Formula & Space group & Case & Method & Workfunction [eV] \\
\hline
Re$_3$VSc$_2$ & R$\bar{3}$m & (01$\bar{1}$2) facet & r²SCAN & 3.87 \\